1. surface reaction CH3NH_ads → CH3_ads + NH_ads over Cu(111): rev-vdW-DF2 (remark: this method missed its lab check) forward barrier Ea,fwd, referenced to the adsorbed reactant 1.66 eV